First-principles data

1. ZnGeO3 (Amm2): DFT-PBEsol softest optical mode frequency at q = 0 (negative if unstable) 42.17 cm^-1, one-third of the trace of the high-frequency dielectric tensor 3.429, directionally averaged long-wavelength refractive index 1.852
2. L12 Fe3Pt (Pm-3m), -1.2% biaxial strain in the (110) plane: DFT (r2SCAN) softest optical mode frequency at q = 0 (negative if unstable) 115.6 cm^-1
3. rhombohedral CaCu2Pd (#160): DFT (r2SCAN) softest optical mode frequency at q = 0 (negative if unstable) 83.66 cm^-1
4. MgZnSSe (R3m): DFT-PBEsol softest optical mode frequency at q = 0 (negative if unstable) 67.42 cm^-1, direction-averaged lattice contribution to the thermal conductivity at 300 K 14.14 W m⁻¹ K⁻¹, basal-plane (⊥ c) lattice thermal conductivity at T = 300 K 15.23 W m⁻¹ K⁻¹, lattice contribution to the c-axis thermal conductivity at 300 K 11.97 W m⁻¹ K⁻¹, average lattice thermal conductivity of the isotopically pure crystal at 300 K 14.77 W m⁻¹ K⁻¹
5. hexagonal GePd2 (#189): DFT (r2SCAN) softest optical mode frequency at q = 0 (negative if unstable) 54.04 cm^-1
6. tetragonal Al2InMg9 (#123): DFT-PBEsol softest optical mode frequency at q = 0 (negative if unstable) 67.48 cm^-1
7. orthorhombic NbS8Ta2V (#25): r2SCAN+D3(BJ) softest optical mode frequency at q = 0 (negative if unstable) 24.31 cm^-1
8. trigonal CdSb2 (#164): PET-MAD-S 1.6 (machine-learned potential) softest optical mode frequency at q = 0 (negative if unstable) 78.99 cm^-1
9. KAgSe (P4/nmm): DFT (r2SCAN) softest optical mode frequency at q = 0 (negative if unstable) 41.58 cm^-1
10. monoclinic GaIn2K3O6 (#12): SevenNet-l3i5 (machine-learned potential) softest optical mode frequency at q = 0 (negative if unstable) 98.77 cm^-1
11. trigonal BSe (#164): PBEsol+D3(BJ) softest optical mode frequency at q = 0 (negative if unstable) 127.2 cm^-1
12. cubic O2Sn (#205), +1% axial strain in the [111] direction: PET-MAD-S 1.6 (machine-learned potential) softest optical mode frequency at q = 0 (negative if unstable) 107.9 cm^-1
13. tetragonal Mn2Nb3Pd (#123): hybrid DFT (HSE06) softest optical mode frequency at q = 0 (negative if unstable) 74.79 cm^-1
14. rhombohedral Ag2I6KLa (#146): DFT (r2SCAN) softest optical mode frequency at q = 0 (negative if unstable) 22.90 cm^-1, one-third of the trace of the high-frequency dielectric tensor 4.337, directionally averaged long-wavelength refractive index 2.083, signed birefringence (n_ε − n_ω) -0.003
15. orthorhombic GeLi2SSe2 (#44): PET-OMat-S (machine-learned potential) softest optical mode frequency at q = 0 (negative if unstable) 45.23 cm^-1
16. tetragonal Mg4SnTe5 (#139): MACE-MPA-0 (machine-learned potential) softest optical mode frequency at q = 0 (negative if unstable) 31.48 cm^-1